DFT results

| compound | space group | case | theory | remark | result |
|---|---|---|---|---|---|
| α-cristobalite SiO$_2$(101) with 4.9 Q3 silanols per nm² | - | etch step (*O)3Si(OH) + COF2(g) → (*O)3SiF + COF(OH)(g) (COF2 replacing OH), 1.63 nm² supercell | transition-state theory on ωB97M-V//r2SCAN+rVV10 | r2SCAN+rVV10 missed its lab check on barriers | log10 of the rate per empty site in s⁻¹ for gas-phase reactant at 1 Torr crossing the barrier at 25 °C -15.2; log10 of the rate per empty site in s⁻¹ for gas-phase reactant at 1 Torr crossing the barrier at 250 °C -8.7; log10 of the rate per empty site in s⁻¹ for gas-phase reactant at 1 Torr crossing the barrier at 600 °C -5.1; log10 of the surface reaction rate constant in s⁻¹ at 25 °C, from the adsorbed state -10.4; log10 of the surface reaction rate constant in s⁻¹ at 250 °C, from the adsorbed state -1.3; log10 of the surface reaction rate constant in s⁻¹ at 600 °C, from the adsorbed state 3.4 |
| gaseous Ti(MeCp)Cl3⁻ | - | doublet, anion of: trichloro(methylcyclopentadienyl)titanium | ωB97X-D3(BJ) | - | Hirshfeld charge of the titanium atom 0.26 e; MeCp Hirshfeld charge -0.23 e; minimum Hirshfeld atomic charge q(Cl) -0.35 e; highest Hirshfeld charge on any Cl atom -0.33 e; unpaired spin population on titanium from Hirshfeld analysis 0.86; Hirshfeld spin population (N$_α$ − N$_β$) of the CpMe moiety 0.04 |
| gas-phase dissociative ionization e⁻ + PMe2(NEt2) → PMe(NEt2)⁺ + CH3 + 2 e⁻ | - | - | B2GP-PLYP-D3(BJ)//ωB97X-D3(BJ) | not checked against measurements | thermochemical onset at 0 K 8.82 eV |
| bare AlN(10-10) | - | N atom (in C2H6N; bonded to 2 C, and to Al of the surface) of the adsorbed product of the step SiMe3(NMe2) → SiMe3* + NMe2*, coverage 1.08 per nm² | r2SCAN on r2SCAN+rVV10 geometries | the product may have lower forms | N Bader charge (ground state) -1.48 e; Bader charge on N in the core-hole state, including the charge of the hole -1.30 e; adsorbate Bader electron gain in the core-hole state (overstates charge transfer) 0.16 |
| the aqueous cleavage of the Si-N bond of Si(NHSiH3)2F-NHSiH3 (a cluster model of silicon nitride) by water | - | 3 further explicit waters, in pure water, associative path | PBE0-D3(BJ)/SMD//B3LYP-D4 | this method missed its lab check; ωB97M-V's Si-N barriers are far below those from measured etch rates | activation free energy at 25 °C (largest rise from the reactants or any earlier minimum) 64.3 kJ mol⁻¹; per-bond log10 TST rate (rate in s⁻¹) in water alone at T = 25 °C 1.5 |
| orthorhombic La1 Ni4 Si1 | Cmmm | DFT-r2SCAN optimised structure, c$_0$ < a$_0$ < b$_0$ | r2SCAN with spin–orbit coupling | - | ballistic conductance per unit area across the (111) plane 0.580 ×10¹⁵ S/m² |
| F-covered RuAl(110) at a coverage of 23.9 F atoms/nm², starting from the clean surface | - | 1.00 nm² supercell | r2SCAN+rVV10 | a rebuilt layer, which a real surface needn't reach; r2SCAN+rVV10's magnetism here may be an artefact | average Bader charge before modification on lifted surface Al bonded to 4 added F 1.72 e; mean q$_{Bader}$(Al) after modification, lifted surface Al bonded to 4 added F atoms 2.63 e |
| NiAl(110) with 1.1 Cl per nm² on its terrace | - | etch step *AlCl2 + *Cl → AlCl3(g) (the Al is an adatom, and takes Cl from the terrace), 0.92 nm² cell | RPBE//r2SCAN+rVV10 | not checked against measurements; a higher saddle may lie on the way | ΔE‡ 0.13 eV; reverse barrier from the adsorbed products 0.19 eV; overall barrier height with desorption, max(E$_j$ − E$_i$) for state j after state i 0.42 eV |
| amorphous In2O3 | - | O atom (bonded to 3 In; 3.83 Å from the defect) at interstitial H (charge -1; as a hydroxyl; nearest metals In at 2.6 Å, In at 2.7 Å, In at 2.8 Å, In at 2.9 Å and In at 2.9 Å) | r²SCAN | such values missed their lab check; a learned potential made the glass; it may ionize in a larger cell; metals trap two of the electrons, and in HSE06 such forms are almost never as stable as charge +1; includes a lasting rearrangement of the glass | ¹⁷O quadrupole coupling constant (C_Q) 4.95 MHz; asymmetry parameter η of the electric field gradient tensor 0.59 |
| Cl-terminated Si(111) (one Cl per top-layer Si atom) | - | C atom (in CH3; bonded to 3 H, and to Si of the surface) of reacted AlMe3 (split into C2H6AlCl (with Cl from the slab, with no bond to the surface) and CH3 (on Si)), surface coverage 0.87 nm⁻² | r2SCAN+rVV10 | other products may be lower | internuclear distance of the carbon-hydrogen bond 1.09 Å; C–Si bond length to the surface 1.89 Å; z − z(top heavy atom of the adsorbate-free surface) -0.1 Å |
| isolated Ni atom adsorbed on the clean α-Al$_2$O$_3$(0001) surface | - | unreacted with the surface | r2SCAN+rVV10 | this method missed its lab check | atomic binding energy to the surface, referenced to the atom in vacuum (positive if bound) 2.03 eV |
| neutral Be atom interacting with a neutral Rh atom in vacuum | - | lowest state found, E(AB) − E(A) − E(B) | scalar-relativistic r2SCAN | not checked against measurements | V(r = 0.4 Å) 730.6 eV; V(r = 0.45 Å) 524.5 eV; V(r = 0.5 Å) 385.8 eV; V(r = 0.6 Å) 220.8 eV; V(r = 0.7 Å) 130.8 eV; V(r = 0.8 Å) 77.57 eV |
| the gas-phase reaction BiH2(vinyl) → BiH3 + C2H2 | - | - | ωB97M(2)//PBE0-D3(BJ) | not checked against measurements | 298 K reaction enthalpy 142.2 kJ mol⁻¹ |
| unsupported (110) nanosheet comprising 8 cationic layers of m-HfO$_2$ (P21/c) | - | with 1 × (3 O → 2 N) substitution on each surface per 38 Å² cell | r2SCAN+rVV10 | the same calculation in HSE06 missed its lab check; the k-mesh can miss a band edge | IP (bulk VBM, average of both sides) 6.26 eV |
| bond-breaking step that turns adsorbed CH$_2$CHCHC into adsorbed CHCHCHC plus hydrogen adatom on Co/Si-terminated CoSi(100) | - | - | r2SCAN+rVV10//rev-vdW-DF2 | not checked against measurements; the slab's lower magnetic state isn't used | reaction energy at infinite separation of the adsorbed species -0.21 eV |
| bixbyite yttrium(III) oxide | - | silver replacing yttrium, Wyckoff 8a site, 6-fold coordinated by O, mean neighbour distance 2.28 Å | r²SCAN | - | Q$_{Bader}$(Ag), q = +2 1.49 e; Q$_{Bader}$(Ag), q = +1 1.32 e; Q$_{Bader}$(Ag), q = -1 0.93 e; Q$_{Bader}$(Ag), q = -2 0.59 e |
| I_Al defect 2.2 Å beneath the Al/Rh-terminated (110) surface of RhAl | - | - | RPBE on rescaled rev-vdW-DF2 geometries | the same calculation in rev-vdW-DF2 missed its lab check on pure metals | energy to replace one aluminum atom with iodine, referred to gaseous HI less half a molecule of H$_2$ and to solid aluminum 5.70 eV; segregation energy E$_{seg}$ with respect to the same type of site at a depth of 4.3 Å (negative if this site is favoured) -0.84 eV |
| hawleyite (cadmium(II) sulfide) | - | cobalt interstitial, chemical potentials referenced to the elemental phases | HSE06 | a lower state may be missing; a hybrid suits this metal reservoir poorly; not checked against measurements | ΔH$_f$ (E$_F$ = E$_{VBM}$ + E$_g$/2) -0.04 eV; favored charge state for the Fermi level at the gap center 2 e; formation energy in the +2 charge state with the Fermi level at the valence band maximum -2.15 eV; formation energy in the +1 charge state with the Fermi level at the valence band maximum -0.70 eV |
| Mn segregated at the Σ5 (310)[001] symmetric tilt grain boundary in fcc Rh | - | solute coverage of one atom per 0.91 nm² | RPBE | only its sign in r2SCAN was checked against measurements | Rice-Wang change in work of separation per solute atom, solute left in its as-cleaved position (negative if embrittling) -0.01 eV |
| bare W(110) | - | HfI4 adsorbed on a full inhibitor layer of trimethoxy(propyl)silane (bound by Si(nPr)(OMe)3 → SiC5H13O2* + CH2O* + ½ H2; 2.0 per nm²), 1.48 nm² cell | optB88-vdW//r2SCAN+rVV10 | not checked against measurements | energy change on adsorption of the intact molecule (negative if bound) -0.92 eV |
| interstitial O near the interface of HfO$_2$/SiO$_2$ on Si(001) | - | 0.8 Å into the Si from interface 1, the upper (001) face of Si against SiO2, bonded to 2 Si at charge 0, Fermi level at the VBM of Si, against O2 molecules | HSE06 | one site in one model; not converged with the cell's size; not checked against measurements | defect formation energy in charge state 0 -4.08 eV |
| fcc Ir | Fm-3m | Ge migration by the vacancy mechanism, path: the lowest for long-range travel, on Ir's site, paired with a vacancy of Ir | PBEsol | - | migration barrier 2.30 eV |
| YVB4 | Pbam | r2SCAN structure, axes c < a < b | r2SCAN with spin–orbit coupling + Boltzmann transport with a constant mean free path | not checked against measurements | three-axis average of the transverse orbital MR at a field-mean free path product of 100 T nm 3.7 %; three-axis average of the transverse orbital MR at a field-mean free path product of 1000 T nm 110 %; ordinary (orbital) longitudinal magnetoresistance averaged over three axes at a field–mean-free-path product of 100 T nm 1.5 %; ordinary (orbital) longitudinal magnetoresistance averaged over three axes at a field–mean-free-path product of 1000 T nm 22 % |
| monoclinic InGaZnO$_4$ (indium gallium zinc oxide) | P2/m | nitrogen replacing oxygen complexed with silicon replacing gallium, Ga and Zn ordered in rows, charge +1, spin 1/2, on the O site with 2 Ga and 2 Zn at a mean 2.03 Å, about C1 symmetry, nucleus: In with 6 O at 2.13 to 2.28 Å, 3.26 Å from the atom with the most spin | PBEsol on HSE06 geometries | - | spin-up minus spin-down electron count in the atom's Voronoi cell -0.001 electrons |